Computed values

HSE06 on r2SCAN geometries gives a Ga atom (bonded to 4 O at 1.83 to 1.86 Å) (the lower in coupling of 2 such) in In-Ga-Zn oxide (amorphous, 2:3:1 metal atomic ratio) (quenched, defect-free, sample ID 5) (remark: such values missed their lab check; a learned potential made the glass) a ⁷¹Ga quadrupole coupling constant (C_Q) of -16.5 MHz.
DFT-r2SCAN predicts that Cr at the Ru(0001)/TiN(111) coincidence interface with Ti-terminated TiN (site of lowest segregation energy, one solute atom per 1.01 nm², near-coincidence match of 16:13 surface cells, in-plane rotation 13.9°, misfit accommodated by straining TiN 0.3% and 0.3%) (remark: an idealized interface, with no sites tried inside the TiN) has a shortest Cr-Ru distance from the solute of 2.55 Å, a QTAIM charge of the Cr solute of 0.87 e, an on-site moment of the Cr solute by Hirshfeld population analysis of 1.96 Bohr magnetons and a chromium solute atomic volume from Voronoi analysis of 13.1 Å³.
PBEsol on HSE06 geometries predicts that Al on Mg's site next to B on Mg's site in MgO in Fm-3m (charge +1, spin 1/2, about Cs symmetry) has a net unpaired spin on all aluminum atoms combined of 0.00 electrons, a net unpaired spin on all boron atoms combined of 0.54 electrons, a net unpaired spin on all magnesium atoms combined of 0.14 electrons and a net unpaired spin on all oxygen atoms combined of 0.32 electrons.
DFT-r2SCAN predicts that interstitial Cu at the Σ13 (510)[001] symmetric tilt grain boundary in rock-salt TiN (areal solute density 1/0.91 nm⁻²) (remark: not checked against measurements) has a solute-induced change in the work of separation per solute atom in the Rice-Wang model, lowest-energy site on either fracture surface (negative = embrittling) of 0.68 eV, a ΔW_sep (solute at its lowest-energy fracture-surface site) of 0.12 J m-2 and a fracture-surface segregation energy, lowest over the sites of both surfaces, relative to interstitial solute in bulk TiN (negative = attractive) of -6.65 eV.